First-principles data

Crystal & Case & Functional & O 2p share of the orbital emptied by vertical ionization [%] & H 1s share of the orbital emptied by vertical ionization [%] & C 2p share of the orbital emptied by vertical ionization [%] & Root-mean-square radius of the orbital emptied by vertical ionization [Å] \\
\hline
gaseous Y(OEt)3 & name: triethoxoyttrium & ωB97M-V//ωB97X-D3(BJ) & 75 & 15 & 8 & 2.3 \\